DFT results

compound	space group	case	functional	remark	result
Si2N2O	Cmc21	+2.4% uniaxial strain along [100]	LDA	-	hole mass (harmonic mean over directions) 1.984 m_e; energy relative to the unstrained cell 5.692 meV/atom; uniaxial stress, positive in tension 6.657 GPa
rhombohedral LiNb2AgO6	R32	-	GGA-PBE	-	hole mass (harmonic mean over directions) 1.900 m_e
Al4P3As	I-42m	-	rSCAN	-	hole mass (harmonic mean over directions) 0.337 m_e; shear modulus (Hill average) 50.26 GPa; Young's modulus (Hill average) 126.5 GPa; elastic constant C11 133.0 GPa; elastic constant C12 64.36 GPa
Sn2Ge2SSe3	Pm	-	LDA (VWN)	-	hole mass (harmonic mean over directions) 0.345 m_e
orthorhombic CdAgPO4	Cmcm	biaxial ε_∥ = -1.5%, (001) plane	GGA-PBEsol	-	hole mass (harmonic mean over directions) 1.447 m_e; energy relative to the unstrained cell 3.039 meV/atom; mean in-plane stress, positive in tension -2.393 GPa
cubic perovskite LAO	-	under uniaxial strain of -3% in the [110] direction	PBE+D3	doubtful	hole mass (harmonic mean over directions) 0.907 m_e
rhombohedral GaBAsSb	R3m	-	GGA-PBE	-	hole mass (harmonic mean over directions) 0.130 m_e; shear modulus (Hill average) 55.37 GPa; Young's modulus (Hill average) 133.0 GPa; elastic constant C11 155.4 GPa; elastic constant C12 35.45 GPa
tetragonal BaPbZr2O6	P4/mmm	-	GGA-PBE	doubtful	hole mass (harmonic mean over directions) 1.622 m_e
monoclinic ScCu3In2O6	C2/m	under uniaxial strain of -0.75% in the [100] direction	GGA-PBE	doubtful	hole mass (harmonic mean over directions) 3.436 m_e
hexagonal MoWS2Se2	P-6m2	biaxial ε_∥ = +1.5%, (0001) plane	GFN1-xTB (tight binding)	-	hole mass (harmonic mean over directions) 0.999 m_e; energy relative to the unstrained cell 4.828 meV/atom; mean in-plane stress, positive in tension 2.769 GPa
In2SeS	P-6m2	-	r2SCAN+D3(BJ)	-	hole mass (harmonic mean over directions) 0.238 m_e
monoclinic Ge2STe	Cm	biaxial ε_∥ = -2%, (100) plane	GLLB-SC	-	hole mass (harmonic mean over directions) 0.316 m_e
orthorhombic YAgSTe	Pmm2	-	r²SCAN	-	hole mass (harmonic mean over directions) 0.648 m_e
orthorhombic Al4PSb3	Pmm2	biaxial ε_∥ = +2%, (001) plane	PBE+D3	doubtful	hole mass (harmonic mean over directions) 0.202 m_e
rhombohedral AlGa3P4	R3m	-	PBE+D3(BJ)	-	hole mass (harmonic mean over directions) 0.234 m_e
rhombohedral Y3AlO6	R-3	-	LDA	doubtful	hole mass (harmonic mean over directions) 1.925 m_e